Calculated properties

Cs₂PtI₄ in P4/mmm, no. 123 by r2SCAN+rVV10 -> volume 49.0 Å³/atom